First-principles data

According to DFT (r2SCAN), a substitutional Lu impurity at the Zr site (Lu<sub>Zr</sub>) in K<sub>2</sub>PbZrTe<sub>4</sub> (P2/m) (1 in 4) has an a of 7.919 Å, a b-axis length of 4.423 Å, a cell length c of 8.502 Å, a mean dopant–neighbour distance over the 6 closest atoms of 3.071 Å and a volume change per atom of 0.343 %.

At the DFT (r2SCAN) level, ZrIr<sub>2</sub>Zn (Fm-3m) shows an a of 6.302 Å.

According to hybrid DFT (HSE06), Cd3B2O6 (P-1) has an a of 6.136 Å, a b-axis length of 6.228 Å and a cell length c of 7.468 Å.

According to DFT (PBEsol), CaPdAuAl2 (Fmm2) has an a of 5.827 Å, a b-axis length of 5.833 Å, a cell length c of 11.36 Å, a theoretical density of 6.837 g cm⁻³, an avg. NN distance r<sub>NN</sub> of 2.648 Å and a mean nearest-neighbour (NN) distance of palladium for a coordination number of 5 of 2.533 Å.